Computed values

VO2 in P42/mnm, on the lattice of NbO2
functional: DFT-LDA
net magnetic moment μ: 0.3 Bohr magnetons per atom

ReSSe in #186, external pressure of 2 GPa
functional: DFT-LDA
N(E) within ~0.2 eV of EF: 0.700 states/eV per atom

ordered GaTe0.5Se0.5 in #160
functional: rVV10
bulk modulus: 29 GPa

ZrTiO4 in Cmmm, -0.5% biaxial strain in the (001) plane
functional: GGA-PBEsol
unit-cell edge length a: 6.601 Å
b-axis length: 6.667 Å
unit-cell parameter c: 3.115 Å
mass per unit volume: 4.920 g/cm3
mean nearest-neighbor separation: 1.982 Å
shortest bond length from Ti to its first coordination sphere: 1.947 Å
experimental value: unstrained ZrTiO4 (orthorhombic, Pbcn): density 5.15 g/cm³ (theoretical density from unit cell)

NiVBa2O6 in #123
functional: GGA-PBE
N(E) within ~0.2 eV of EF: 0.525 states/eV per atom
electron spin polarization in an energy window around EF: -74.75 %
maximum site-projected spin moment: 0.972 μB

zinc-blende AlP in F-43m
functional: PBE0
computed band-gap energy: 2.9 eV
experimental value: band gap 2.41 eV (zincblende, 300 K, indirect)

magnesium phosphide in #164
functional: DFT-LDA
hole eff. mass (directional harmonic avg.): 0.290 m_e

Ru2CoNi2Si10 in R3m
functional: r²SCAN
average volume per atom: 14 Å³/atom

rock salt rubidium chloride in #225
functional: GW (G0W0 from PBE)
computed band-gap energy: 7.7 eV
experimental value: band gap 8.3 eV

NbTiO4 in #4
functional: MACE-MPA-0 (machine-learned potential)
average volume per atom: 11 Å³/atom

Mg2Pt in #225
functional: optB88-vdW
average volume per atom: 20 Å³/atom

ordered Ga0.75Al0.25As in #38
functional: DFT-LDA
CBM effective mass: 0.04 m_e

cadmium sulfide in #186
functional: r²SCAN
CBM effective mass: 0.14 m_e
experimental value: CdS (wurtzite, zincblende): electron mass 0.21 m_e (300 K)

yttrium orthoaluminate in #155, under biaxial strain of -1% in the (0001) plane
functional: HSE06@PBE
computed band-gap energy: 6.2 eV

NbTiSr2O6 in #123
functional: GGA-PBEsol
unit-cell edge length a: 3.963 Å
unit-cell parameter c: 7.916 Å
mass per unit volume: 5.502 g/cm3
mean nearest-neighbor separation: 2.124 Å
shortest bond length from Nb to its first coordination sphere: 1.982 Å
maximum first-shell Nb–neighbour separation r_max: 1.992 Å

CdZrN2 in R-3m
functional: HSE06@PBE
computed band-gap energy: 2.7 eV